First-principles data

At the r2SCAN level, RbCu4S3 [P4/mmm] shows a spectral width of the hyperbolic regime of 0.00 eV and a mean ε2 over 800–2500 nm (interband only, no Drude term) of 2.5.